First-principles data

HgZn2CdSSe3 (Cm, monoclinic) was studied in GGA-PBEsol, where its longitudinal sound speed in the polycrystalline material equals 3.816 km/s, its shear sound speed (polycrystalline) equals 1.875 km/s and its Debye temperature from elastic wave velocities equals 216.3 K.
Within PET-OMat-S (machine-learned potential), K2RuO2F (P-3m1, trigonal) is found to have a G_H of 38.86 GPa, a Hill Young's modulus E_H of 100.2 GPa, an elastic stiffness constant C11 of 144.1 GPa, an elastic stiffness constant C12 of 59.77 GPa, an elastic stiffness constant C13 of 45.22 GPa and an elastic stiffness constant C33 of 129.5 GPa.
Within PET-OMAD-S (machine-learned potential), BaSrMo2O8 (Pm, monoclinic) is found to have a mean atomic volume of 16 A^3/atom.
Sc2NiAl8 (P4/mmm, tetragonal) was studied in HSE, where its theoretical E_gap equals 0.0 eV.
Within PBEsol+D3(BJ), Ag2CuAsTe4 (I-4) (+2% biaxial strain in the (110) plane) is found to have an electronic density of states near the Fermi level (within about 0.2 eV) of 0.356 states/eV per atom.
Zr2RuZn (P4/mmm, tetragonal) (keeping the Ti2RuZn lattice) was studied in GGA-PBEsol, where its in-plane ρλ product equals 12.04 10⁻¹⁶ Ω m² and its c-axis resistivity–mean free path product equals 15.10 10⁻¹⁶ Ω m².
HfRu4Zn2Ge (P4/mmm, tetragonal) was studied in HSEsol, where its theoretical E_gap equals 0.0 eV.
Within GGA-PBEsol, Cd4MgS4Te (I-4m2, tetragonal) (remark: without LO-TO splitting) is found to have an ω_max(Γ) of 335 cm⁻¹.
Mg2Cd2ZnTe5 (R3m, rhombohedral) was studied in PET-OMat-S (machine-learned potential) (remark: without LO-TO splitting), where its ω_max(Γ) equals 267 cm⁻¹.
Within GGA-PBEsol, HgTe (F-43m, cubic) (under biaxial strain of -1.5% in the (001) plane) is found to have an energy relative to the unstrained structure of 2.025 meV atom⁻¹ and a mean in-plane normal stress in the tension-positive convention of -0.593 GPa.
ordered Ba0.5Sr0.5F (R-3m, rhombohedral) (under biaxial strain of +3% in the (0001) plane) was studied in r²SCAN (remark: without LO-TO splitting), where its ω_max(Γ) equals 283 cm⁻¹.
Within r2SCAN+SOC, Ru2Ga3 (I4/mmm) (remark: doubtful) is found to have an electronic density of states near the Fermi level (within about 0.2 eV) of 0.341 states/eV per atom.
YCuIn5 (P4/mmm, tetragonal) was studied in GGA-PBEsol, where its mean atomic volume equals 22 A^3/atom.
Mg3CoMn6O16 (P3m1, trigonal) was studied in GGA-PBEsol (remark: not the ground state; doubtful), where its directionally averaged hole effective mass (harmonic mean) equals 4.947 m₀.
BeZn3Te4 (P-4m2, tetragonal) was studied in PET-OMAD-S (machine-learned potential), where its enthalpy of formation equals -0.4 eV per atom.
Within r2SCAN+SOC, LiRh6Si4 (P-6m2, hexagonal) is found to have a mean atomic volume of 14 A^3/atom.